Calculated properties

Task: estimate the r2SCAN-D4//ωB97X-D3(BJ) result for the gas-phase formation of IrHCl2 and Al(CH3)2Cl from IrCl3 and AlH(CH3)2 via ligand exchange (remark: not checked against measurements; strong spin-orbit coupling is left out).
Answer: reaction enthalpy at 298 K -192.0 kJ/mol

Q: What does ωB97M-V//ωB97X-D3(BJ) give for the gas-phase protolysis Mo((CH3)3CN)2(N(CH3)2)2 + CH3CH(CH3)OH → Mo(CH3CH(CH3)O)((CH3)3CN)2(N(CH3)2) + HN(CH3)2 (remark: this method missed its lab check on transition metals' reaction enthalpies)?
A: The reaction enthalpy at 298 K is -34.4 kJ/mol, the Gibbs energy of reaction at 100 °C and 1 bar is -24.7 kJ/mol, the Gibbs energy of reaction at 200 °C and 1 bar is -22.0 kJ/mol, the Gibbs energy of reaction at 300 °C and 1 bar is -19.3 kJ/mol and the Gibbs energy of reaction at 400 °C and 1 bar is -16.5 kJ/mol.

Q: What does r2SCAN-D4//ωB97X-D3(BJ) give for the gas-phase formation of Si(OCH3)4 and CH4 from Si(CH3)(OCH3)3 and CH3OH by protonolysis?
A: The reaction enthalpy at 298 K is -119.1 kJ/mol.

Task: estimate the r2SCAN-D4//ωB97X-D3(BJ) result for the gas-phase formation of AlHF2 and SiF(CH3)3 from AlF3 and SiH(CH3)3 via ligand exchange (remark: not checked against measurements).
Answer: reaction enthalpy at 298 K 11.8 kJ/mol

Task: estimate the PBE0-D3(BJ)//ωB97X-D3(BJ) result for the gas-phase ligand exchange SiH(N(CH3)2)3 + BH3 → SiH2(N(CH3)2)2 + BH2N(CH3)2 (remark: not checked against measurements).
Answer: reaction enthalpy at 298 K -101.3 kJ/mol

Q: What does PW6B95-D3(BJ)//ωB97X-D3(BJ) give for the gas-phase formation of Hf(OH)4 and HI from Hf(OH)3I and H2O by protonolysis (remark: the same calculation in ωB97M-V missed its lab check on transition metals' reaction enthalpies)?
A: The reaction enthalpy at 298 K is 28.6 kJ/mol.

Task: estimate the PW6B95-D3(BJ)//ωB97X-D3(BJ) result for the vapor-phase protolysis NiCl2 + (CH3)2NNH2 -> Ni(CH3N(CH3)NH)Cl + HCl (remark: the same calculation in ωB97M-V missed its lab check on transition metals' reaction enthalpies; a ground state's spin is unsure).
Answer: reaction enthalpy at 298 K 39.2 kJ/mol

Task: estimate the PW6B95-D3(BJ)//ωB97X-D3(BJ) result for the gas-phase protolysis WOCl2I2 + HI → WOClI3 + HCl (remark: the same calculation in ωB97M-V missed its lab check on transition metals' reaction enthalpies).
Answer: reaction enthalpy at 298 K 4.6 kJ/mol

Q: What does PW6B95-D3(BJ)//ωB97X-D3(BJ) give for the gas-phase formation of Zr(OH)3F and HF from Zr(OH)2F2 and H2O by protonolysis (remark: the same calculation in ωB97M-V missed its lab check on transition metals' reaction enthalpies)?
A: The reaction enthalpy at 298 K is 51.3 kJ/mol.

Task: estimate the ωB97M-V//ωB97X-D3(BJ) result for the gas-phase formation of ReHF5 and SiHCl2F from ReF6 and SiH2Cl2 via ligand exchange (remark: not checked against measurements; strong spin-orbit coupling is left out).
Answer: reaction enthalpy at 298 K -62.2 kJ/mol, Gibbs energy of reaction at 100 °C and 1 bar -72.3 kJ/mol, Gibbs energy of reaction at 200 °C and 1 bar -75.1 kJ/mol, Gibbs energy of reaction at 300 °C and 1 bar -77.8 kJ/mol and Gibbs energy of reaction at 400 °C and 1 bar -80.5 kJ/mol

Q: What does PBE0-D3(BJ)//ωB97X-D3(BJ) give for the gas-phase formation of MoH2(O)2 and HI from MoH(O)2I and H2 by protonolysis (remark: the same calculation in ωB97M-V missed its lab check on transition metals' reaction enthalpies)?
A: The reaction enthalpy at 298 K is 139.1 kJ/mol.

Task: estimate the PBE0-D3(BJ)//ωB97X-D3(BJ) result for the gas-phase formation of SiH3OCH3 and CH3OH from SiH2(OCH3)2 and H2 by protonolysis.
Answer: reaction enthalpy at 298 K 97.8 kJ/mol

Task: estimate the CCSD(T)//ωB97X-D3(BJ) result for the gas-phase ligand exchange SiH2I2 + SiCl4 → SiHClI2 + SiHCl3 (remark: not checked against measurements).
Answer: reaction enthalpy at 298 K -1.6 kJ/mol

Q: What does CCSD(T)//ωB97X-D3(BJ) give for the gas-phase formation of Ga(OH)3 and C2H6 from Ga(C2H5)(OH)2 and H2O by protonolysis?
A: The reaction enthalpy at 298 K is -60.8 kJ/mol.

Task: estimate the CCSD(T)//ωB97X-D3(BJ) result for the gas-phase ligand exchange CpNi(allyl) + SiCl4 → CpNiCl + SiCl3CH2CHCH2 (remark: not checked against measurements; a large T1 diagnostic).
Answer: reaction enthalpy at 298 K 50.1 kJ/mol

Task: estimate the PBE0-D3(BJ)//ωB97X-D3(BJ) result for the gas-phase protolysis Ru(C2H5)Cp(CO)2 + CH3SH → Ru(CH3S)Cp(CO)2 + C2H6 (remark: the same calculation in ωB97M-V missed its lab check on transition metals' reaction enthalpies).
Answer: reaction enthalpy at 298 K -82.9 kJ/mol

Task: estimate the PBE0-D3(BJ)//ωB97X-D3(BJ) result for the gas-phase abstraction Sn(CH3)4 + OH → Sn(CH2)(CH3)3 + H2O.
Answer: reaction enthalpy at 298 K -61.7 kJ/mol

Task: estimate the PBE0-D3(BJ)//ωB97X-D3(BJ) result for the gas-phase abstraction Sc(acac)3 + H → Sc(CH3C(O)CHC(CH2)O)(acac)2 + H2 (acac: acetylacetonate) (remark: the same calculation in ωB97M-V missed its lab check on transition metals' reaction enthalpies).
Answer: reaction enthalpy at 298 K -36.3 kJ/mol

Q: What does PW6B95-D3(BJ)//ωB97X-D3(BJ) give for the gas-phase ligand exchange TaH3Cp2 + Al(CH3)3 → TaH2(CH3)Cp2 + AlH(CH3)2 (remark: not checked against measurements)?
A: The reaction enthalpy at 298 K is 66.2 kJ/mol.

Q: What does PW6B95-D3(BJ)//ωB97X-D3(BJ) give for the gas-phase formation of W(CH3)4F2 and Al(CH3)2F from W(CH3)3F3 and Al(CH3)3 via ligand exchange (remark: not checked against measurements)?
A: The reaction enthalpy at 298 K is -48.9 kJ/mol.

Q: What does ωB97M-V//ωB97X-D3(BJ) give for the bimolecular gas-phase abstraction step CH3 + Ta(CH3)3Cl2 → CH4 + Ta(CH2)(CH3)2Cl2 (remark: this method missed its lab check on transition metals' reaction enthalpies)?
A: The reaction enthalpy at 298 K is -31.9 kJ/mol, the Gibbs energy of reaction at 100 °C and 1 bar is -34.7 kJ/mol, the Gibbs energy of reaction at 200 °C and 1 bar is -35.4 kJ/mol, the Gibbs energy of reaction at 300 °C and 1 bar is -35.9 kJ/mol and the Gibbs energy of reaction at 400 °C and 1 bar is -36.5 kJ/mol.

Q: What does r2SCAN-D4//ωB97X-D3(BJ) give for PtCl2(CO)2 + HBr → PtHBrCl2(CO)2 (gas phase, oxidative addition) (remark: the same calculation in ωB97M-V missed its lab check on transition metals' reaction enthalpies)?
A: The reaction enthalpy at 298 K is 89.2 kJ/mol.

Task: estimate the CCSD(T)//ωB97X-D3(BJ) result for the gas-phase protolysis Hf(NH2)2I2 + NH3 → Hf(NH2)3I + HI (remark: the same calculation in ωB97M-V missed its lab check on transition metals' reaction enthalpies).
Answer: reaction enthalpy at 298 K 78.0 kJ/mol

Task: estimate the ωB97M-V//ωB97X-D3(BJ) result for the gas-phase protolysis AlFI2 + HI → AlI3 + HF.
Answer: reaction enthalpy at 298 K 36.8 kJ/mol, Gibbs energy of reaction at 100 °C and 1 bar 43.0 kJ/mol, Gibbs energy of reaction at 200 °C and 1 bar 45.0 kJ/mol, Gibbs energy of reaction at 300 °C and 1 bar 47.0 kJ/mol and Gibbs energy of reaction at 400 °C and 1 bar 49.1 kJ/mol